Simulation summary

According to TASK, O-site N near the a-Al$_2$O$_3$/a-InGaZn$_4$O$_7$ interface (2.3 Å into the amorphous Al2O3 from interface 1, at a site bonded to 4 Al) (remark: one site in one model; a metastable level in HSE06; the glass itself may hold the carrier; includes a wider rearrangement of the stack; not converged with the cell's size; its depth differs with its charge; the same calculation in HSE06 missed its lab check) has an E(+2/+1) − E$_V$, with E$_V$ of amorphous InGaZn$_4$O$_7$ of 0.62 eV.
According to HSE, Hf-site Zn near the a-HfO$_2$/a-InGaZn$_4$O$_7$ interface (1.9 Å into the amorphous HfO2 from interface 2, at a site bonded to 8 O) (remark: one site in one model; a metastable level; includes a wider rearrangement of the stack; a charge may be bound only by the small cell; this method missed its lab check) has an E(-1/-2) − E$_V$, with E$_V$ of amorphous InGaZn$_4$O$_7$ of 1.18 eV, a separation between the amorphous InGaZn$_4$O$_7$ conduction-band edge and the -1/-2 trap level, E$_C$ − E$_t$ of 1.29 eV, an E(-1/-2) − E$_V$, with E$_V$ of amorphous HfO$_2$ of 1.14 eV and a separation between the amorphous HfO$_2$ conduction-band edge and the -1/-2 trap level, E$_C$ − E$_t$ of 4.41 eV.